boron monoselenide [Cmc21] was studied in r²SCAN+rVV10, where its calculated least direct gap equals 2.60 eV.